{"formula": "HfZrO4", "sg": "Cmmm", "xc": "PBEsol", "ΔE (vs. P21 phase) [meV atom⁻¹]": 69.35}